LAK on r2SCAN geometries gives an In atom (with a share of the trapped electrons; neighbours O at 2.05, 2.27, 2.29 and 2.58 Å; nearest metal Zn at 2.59 Å; 4.78 Å from the defect) at an O vacancy holding one H (charge -1; as H on metal; the missing O was bonded to 2 In and 2 Zn; nearest metals Zn at 1.9 Å, In at 1.9 Å, Zn at 2.3 Å, In at 2.6 Å and Zn at 3.7 Å) in amorphous In-Ga-Zn oxide (In:Ga:Zn = 2:1:3) (remark: such values missed their lab check, which had only other elements; a learned potential made the glass; it may ionize in a larger cell; metals trap two of the electrons, and in HSE06 such forms are almost never as stable as charge +1) a quadrupole coupling C_Q of ¹¹⁵In of -505 MHz and a field-gradient asymmetry η of 0.43.

transition-state theory on rev-vdW-DF2//r2SCAN+rVV10 predicts that the reaction Ru(tmm)(CO)3 → Ru(tmm)(CO)2* + CO (Ru(tmm)(CO)3 = tricarbonyl(trimethylenemethane)ruthenium) at a full inhibitor layer of butyltrihydroxysilane (bound by Si(nBu)(OH)3 + H* → SiC4H11O2* + H2O; 2.8 per nm²), less one molecule per cell, on amorphous SiO2 with 4.1 OH per nm² (1.45 nm² cell, gas at 10 Pa) (remark: not checked against measurements; one patch of a glass that a learned potential made; the slab has a lower form; with estimated vibrations) has a log10 of the rate constant of the reaction from the adsorbed state in s⁻¹ (250 °C) of -5.2.

PBEsol ΔSCF on r2SCAN+rVV10 geometries predicts that a Cl atom (in Cl4Mo; bonded to Mo; one of 2 alike) of the adsorbed product of the step MoCl5 → MoCl4* + Cl* on clean α-Al$_{2}$O$_{3}$(0001) slab (coverage 0.73 per nm²) (remark: not checked against measurements; the product may have lower forms) has a core-level Cl 2p3/2 binding-energy shift (relative to Cl bonded to H in gaseous HCl) of -4.15 eV.

r2SCAN ΔSCF on r2SCAN+rVV10 geometries predicts that a surface Ru atom (bonded to O and 9 Ru, and to Si of the adsorbate; 1.2 Å below the adsorbate-free surface's top heavy atom) beside intact adsorbed Si2Cl6 on Ru(0001), with a quarter layer of O in hcp hollows (2×2) (coverage 0.99 per nm²) (remark: its lab check passed, but had no case like this; at best metastable, as a reacted form is lower) has a core-level Ru 3d5/2 binding energy (from the Fermi level, calibrated to one measured line) of 279.83 eV, a core-level Ru 3d5/2 binding-energy shift (relative to the substrate's own line) of -0.16 eV, an initial-state part of the Ru 3d5/2 shift (relative to the substrate's own line) of -0.19 eV and a final-state (screening) part of the Ru 3d5/2 shift (relative to the substrate's own line) of 0.03 eV.

RPBE//rev-vdW-DF2 gives PF$_{3}$/Rh(111) (remark: the same calculation in rev-vdW-DF2 missed its lab check on binding energies) a harmonic free energy of adsorption at 10 Pa (200 °C) of 0.08 eV, a harmonic free energy of adsorption at 10 Pa (300 °C) of 0.33 eV and a harmonic free energy of adsorption at 10 Pa (400 °C) of 0.57 eV.

ωB97M-V//ωB97X-D3(BJ) predicts that the gas-phase reaction WCl5 + Si(OH)(CH3)(OSiH3)2 → W(OSi(CH3)(OSiH3)2)Cl4 + HCl (second reactant: a molecular model of a silanol beside a methyl; surface modeled: a low-k organosilicate) has a Eckart tunneling factor at the highest transition state (100 °C) of 1, a Eckart tunneling factor at the highest transition state (200 °C) of 1, a Eckart tunneling factor at the highest transition state (300 °C) of 1 and a Eckart tunneling factor at the highest transition state (400 °C) of 1.

ωB97M-V//ωB97X-D3(BJ) predicts that the gas-phase dissociation (SiMe2OMe)2O → (CH3)2SiOSi(CH3)2OCH3 + OCH3 (parent molecule: 1,3-dimethoxytetramethyldisiloxane) (remark: not checked against measurements) has a bond dissociation energy at 0 K of 5.26 eV.

HSE06 ΔSCF on r2SCAN+rVV10 geometries predicts that a surface O atom (bonded to 3 Mg, and to O of the adsorbate; 2.7 Å below the adsorbate-free surface's top heavy atom) beside adsorbed atomic O on fluorinated MgO(111), with 13.1 bridging F per nm² (coverage 1.09 per nm²) (remark: its lab check passed, but had no case like this; a bond of the surface opens) has a core-level O 1s binding energy (from the vacuum level of the adsorbate-free surface, calibrated to one measured line) of 538.90 eV and a core-level O 1s binding-energy shift (relative to the substrate's own line) of 2.24 eV.